Simulation summary

| Compound | Case | Functional | Remark | Result |
|---|---|---|---|---|
| O vacancy near the interface of amorphous Al2O3 on single-layer MoS2 | 3.7 Å from interface 1 in a-Al2O3, coordinated by 3 Al | r2SCAN+rVV10 | one site in one model; one charge is only metastable; includes a wider rearrangement of the stack; the defect moves or rebonds away from this site; not converged with the cell's size; a lower structure may be missing; the same calculation in HSE06 missed its lab check | (+2/+1) charge transition level above the VBM of monolayer MoS2 3.55 eV; (+2/0) charge transition level above the VBM of monolayer MoS2 2.88 eV |
| interstitial oxygen close to the interface of a-HfO2 on 1L MoS2 | 0.0 Å into the monolayer MoS2 from interface 2, bonded to 1 Hf + 1 S at charge 0, bonded to 1 Hf + 1 S at charge -2 | HISS | one site in one model; includes a wider rearrangement of the stack; not converged with the cell's size; the same calculation in HSE06 missed its lab check | (0/-2) charge transition level above the VBM of monolayer MoS2 2.05 eV |